NaCuC₂ (space group #123), uniaxially strained by +1% along [100]
functional: r2SCAN+D4
remark: without LO-TO splitting
highest zone-center phonon: 2004 cm⁻¹

KAg₃ZrSe₄ (space group #215)
functional: AM05
formation energy: -0.72 eV per atom

B19 WIr (space group Pmma)
functional: HISS
calculated band gap: 0.00 eV

Au₄Al₂Sn₃BiSb₂ (space group #121)
functional: MACE-MPA-0 (machine-learned potential)
lowest optical phonon at the zone centre (negative if imaginary): 30.65 cm⁻¹

HfPdCuIn (space group #216), (110) plane strained biaxially by +1.5%
functional: hybrid DFT (HSE06)
volume: 17.3 Å³ per atom

ZrIn2Zn (space group I4/mmm)
functional: hybrid DFT (HSE06)
bulk modulus: 88 GPa

V3Ni2 (space group I4/mmm), +2% uniaxial strain along [001], other dimensions held
functional: DFT-PBEsol
lowest optical phonon at the zone centre (negative if imaginary): 113.4 cm⁻¹

In₂MnZnF₆ (space group #225)
functional: DFT (r2SCAN)
magnetic moment: 0.50 μB per atom